With r²SCAN, we obtain for La3Si2B12 in Cmmm a shear elastic modulus of 122.3 GPa and a modulus of elasticity in tension of 291 GPa.
With r²SCAN, we obtain for Tl2AgAlF6 in Fm-3m a V/N of 15.3 Å³/atom.